First-principles data

r²SCAN predicts that TiNi5Al4 (P4/mmm) has a density of 6.186 g/cm³, a mean distance to the nearest neighbour of 2.488 Å, a lattice constant a of 2.866 Å, a lattice constant c of 14.68 Å and a mean distance from the Ti site to its 14 nearest neighbours of 2.735 Å.
HSE06 gives triclinic CaBaP$_{2}$As$_{2}$ (#2) a calculated band gap of 0.00 eV.
LAK predicts that C54 TiGe2 (Fddd) has a density of states within about 0.2 eV of the Fermi level of 0.329 states/eV per atom.
GLLB-SC gives tetragonal BaO2 (I4/mmm) (-1% uniaxial strain along [100]) a calculated band gap of 5.50 eV.
HSE06 gives tetragonal AlInPd$_{2}$ (#123) an energy of formation of -0.89 eV/atom.
HSE06 gives rhombohedral CdMgSe$_{2}$ (#160) (-1.2% strain applied along the [0001] axis) a volume of 27.5 Å³/atom.
optB88-vdW gives cubic Nb$_{2}$TaZr (#225) a density of states within about 0.2 eV of the Fermi level of 1.706 states/eV per atom and a mean Fermi velocity of 4.396 10⁵ m/s.
HSE06 predicts that LiMn3S4F2 (P-3m1) (-1% uniaxial strain along [11-20]) has a density of states within about 0.2 eV of the Fermi level of 0.128 states/eV per atom, a spin polarisation near the Fermi level of 100 % and a largest spin moment on one atom of 4.277 μB.